Computed values

Calculations on a C atom (in CHCoO2; bonded to H, 2 O and Co) of the adsorbed product of the step O-Co(C5H5)* + HCOOH → O-Co(O2CH)* + CpH (earlier: CoCp2 binds at O-H and loses Cp as CpH) on α-cristobalite SiO2(101) with 4.9 single silanols per nm² (coverage 0.61 per nm²) with PBEsol ΔSCF on r2SCAN+rVV10 geometries (remark: not checked against measurements; the product may have lower forms; less sure, as electrons probably drifted into a level that the hole pulls down) yield a C 1s CLS (ref. C bonded to H and 2 O in HCOOH gas) of -1.47 eV.

With r2SCAN ΔSCF on r2SCAN+rVV10 geometries, we obtain for a C atom (in C4F5; bonded to 2 C, and to O of the surface) of reacted hexafluorobutadiene (split into C4F5 (on Hf and O) and F (on Hf)) on monoclinic HfO2 with a fluorinated (001) face carrying bridging fluorine at an areal density of 7.6 nm⁻² (coverage 0.95 × 10¹⁴ cm⁻²) (remark: not checked against measurements; one of several forms of this termination; the surface is metastable, as it has a lower form; other products may be lower) a core-level shift of C 1s relative to C bonded to 2 C and F in gaseous C4F6 of -1.43 eV, an initial-state part of the C 1s shift (relative to C bonded to 2 C and F in gaseous C4F6) of -0.05 eV and a final-state (screening) part of the C 1s shift (relative to C bonded to 2 C and F in gaseous C4F6) of -1.38 eV.